DFT results

[r²SCAN with HSE06 band edges] monosodium phosphoramidate (NaPO3NH3) in P63, hexagonal, point defect S_N, in equilibrium with the host's decomposition products: formation energy at the VBM for charge state +1 = -1.50 eV, formation energy at the VBM for charge state -1 = 6.76 eV
[DFT-HSE06] InAsSe3 in Cmc21, orthorhombic, point defect Sn_In: transition level (+1/-1) above Ev = 0.93 eV, transition level (+1/-1) below Ec = 0.29 eV
[DFT-r2SCAN] Nb2AuSn in I4/mmm, (112) surface, ending in Nb2AuSn over Nb2AuSn: half the trace of the surface stress tensor (tensile positive) = 3.3 N/m
[DFT-r2SCAN] Gd2Ti1.5Ru0.5O7 in Fd-3m, cubic, random alloy: volume = 12 Å³/atom
[DFT-HSE06] α-tin monoxide in P4/nmm, tetragonal, In_Sn-V_O associate: metastable donor level (+1/0) above Ev = 0.57 eV, metastable donor level (+1/0) below Ec = 0.04 eV, metastable acceptor level (0/-1) above Ev = 0.48 eV, metastable acceptor level (0/-1) below Ec = 0.13 eV
[r²SCAN+rVV10 with HSE06 band edges] Tl3BSe3 in P21/m, monoclinic, point defect V_Se, Wyckoff position 4f (0.25, 0.58, 0.17) (remark: further charges may be stable): zero-phonon transition energy for hole capture by the q = 0 defect = 0.96 eV, E_rel (h⁺ capture at q = 0) = 0.89 eV
[DFT-r2SCAN] c-indium oxide, C_O-W_In associate (remark: a level of C_O–W_In may be missing): lowest energy found relative to the nearest-neighbour configuration for defects 4.78 Å apart in charge state +1 = 1.62 eV, lowest energy found relative to the nearest-neighbour configuration for defects 4.98 Å apart in charge state +1 = 2.02 eV
[DD-RSH-CAM] hexagonal boron nitride, point defect Zn_i: photoluminescence linewidth at room temperature for recombination of a conduction-band electron with the defect in charge state +2 = 0.71 eV
[DFT-r2SCAN] ytterbium rhodium silicide (YbRh2Si2) in I4/mmm, tetragonal: volume = 16 Å³/atom
[DFT-HSE06] monoclinic HfO2 in P21/c, Ba on Hf's site next to Mg on Hf's site: spin magnetic moment in the -4 charge state = 0 μB
[DFT-r2SCAN] (001) ScZr5N4 surface in C2/m, monoclinic, half a plane of Zr termination above Zr and N: work function φ = 3.6 eV
[r²SCAN+rVV10] bismuth oxyselenide (Bi2O2Se) in C2/c, monoclinic, self-trapped electron (remark: no self-trapped carrier was found): trapping energy E_trap = 0.00 eV
[DFT-HSE06] (100) cubic titanium pyrophosphate surface in Pa-3, cubic, O termination above P, from the bulk band edges: ionization potential (IP) = 11.0 eV
[r²SCAN with HSE06 band edges] half-Heusler ScPtSb, point defect V_Sb (remark: further charges may be stable): zero-phonon transition energy for hole capture by the q = -2 defect = 0.49 eV, E_rel (h⁺ capture at q = -2) = 0.05 eV, PL peak position for radiative hole capture by the -2 charge state = 0.44 eV, spectral width of the emission at room temperature (h⁺ capture, initial q = -2) = 0.12 eV
[DFT-r2SCAN] (100) Zr6Zn5Ga surface in Immm, orthorhombic, Zr6Zn5Ga termination above Zr6Zn5Ga: Zr surface-atom displacement along the outward normal, referenced to the slab center = -0.02 Å, Zn surface-atom displacement along the outward normal, referenced to the slab center = 0.03 Å, Ga surface-atom displacement along the outward normal, referenced to the slab center = 0.23 Å
[r²SCAN with HSE06 band edges] Y3O4Br in Cmcm, O vacancy, site 4c at 0 0.57 0.25, in the growth that favours it most: formation energy at the VBM for charge state +2 = -6.66 eV, formation energy at the VBM for charge state +1 = -3.76 eV, formation energy at the VBM for charge state 0 = 0.50 eV, formation energy at the VBM for charge state -1 = 6.22 eV, formation energy at the VBM for charge state -2 = 12.15 eV
[DFT-HSE06] rhodonite (CaMn4Si5O15), (01-1) surface, half a plane of O termination above Mn (out of MnO), O (out of MnO), half a plane of O and Si, from the bulk band edges: ionization potential (IP) = 6.6 eV
[DFT-HSE06] (100) Ga8BiAs7 surface in F-43m, cubic, half a plane of Ga termination above BiAs3, 4 Ga and 4 As, from the bulk band edges: electron affinity (EA) = 3.7 eV
[DFT-r2SCAN] Fe3C-type Pt3Si, dilute Sb solute (remark: it replaces Si; with a chemical potential of -2.41 eV for the replaced atom): impurity solution energy relative to its pure element = -0.33 eV
[r²SCAN+rVV10] (110) Rb2TeSe2 surface in Cmc21, orthorhombic, Rb termination above Se and Te, from the bulk band edges: ionization potential (IP) = 4.1 eV
[DFT-r2SCAN] orthorhombic CaVO3 in Pnma, orthorhombic: theoretical full band gap of the gapped spin channel = 2.68 eV
[DFT-r2SCAN] (100) Y3Au3Sb4 surface in I-43d, cubic, YAu termination above 2 Sb, from the bulk band edges: electron affinity (EA) = 4.2 eV
[DFT-r2SCAN] Zn4Se3S in P-43m, (110) surface, ending in Zn2Se2 over Zn2SeS, from the bulk band edges: ionization potential (IP) = 6.1 eV
[DFT-r2SCAN] (10-11) hexagonal Mn5Si3 surface, half a plane of Mn termination above MnSi, MnSi, MnSi, 2 Mn and MnSi: half the trace of the surface stress tensor (tensile positive) = 1.1 N/m
[r²SCAN+rVV10] LaYSe3 in Pnma, (101) surface, ending in La (out of LaSe2) over 2 Se (out of LaSe2) and Se, from the bulk band edges: electron affinity (EA) = 3.8 eV
[r²SCAN with HSE06 band edges] delafossite CuRhO2 in R-3m, interstitial O (remark: further charges may be stable): no. of unpaired electrons for defect charge 0 = 2
[r²SCAN+rVV10 with HSE06 band edges] Sm3Au3Bi4 in I-43d, Sm on Au's site: ZPL position for electron capture by a center of charge +2 = 0.46 eV, relaxation energy for electron capture in charge state +2 = 0.11 eV, mean phonon energy ħω for electron capture at q = +2 = 10 meV, Huang–Rhys factor S (lower bound, electron capture, q = +2) = 10.2, classical barrier for nonradiative electron capture in the +2 charge state = 0.31 eV, peak emission energy Eem for electron capture at charge +2 (if radiative) = 0.36 eV
[r²SCAN+rVV10 with HSE06 band edges] Ba2P2S6 in P21/c, As on S's site, site 4e at 0.31 0.53 0.25, in the growth that favours it most: formation energy for EF in the middle of the band gap = 1.17 eV
[DFT-r2SCAN] (001) NiIr surface in C2/m, monoclinic, Ni termination above Ir: work function φ = 4.7 eV
[DFT-r2SCAN] MnAu4 in I4/m, (101) surface, ending in Au over Au, Au and Au and, on the other side, ending in Mn over Au: γ_avg = 1.21 J/m^2, isotropic part of the mean tensile surface stress = 1.0 N/m
[r²SCAN with HSE06 band edges] Li3Zn2SbO6 in C2/m, monoclinic, point defect H_i: no. of unpaired electrons for defect charge +1 = 0.00, no. of unpaired electrons for defect charge 0 = 1, no. of unpaired electrons for defect charge -1 = 0.00
[DFT-r2SCAN] SrWxMo1−xO4 (x = 0.25) in I41/a, tetragonal, random alloy: volume = 15 Å³/atom